Calculations on PdAuCu3 in #15 with PET-MAD-S 1.6 (machine-learned potential) yield a formation energy per atom of -0.10 eV/atom. Calculations on Sc3Zr2Co2 in #12 with MACE-MPA-0 (machine-learned potential) yield a formation energy per atom of -0.24 eV/atom. Calculations on Co3Au3Ag2 in #6 with DFT-HSE06 (remark: doubtful: it includes the strain energy of another functional's geometry) yield a formation energy per atom of 0.06 eV/atom. Calculations on Zn3MnO4 in #47 with optB86b-vdW (remark: doubtful: it includes the strain energy of another functional's geometry) yield a formation energy per atom of -1.46 eV/atom.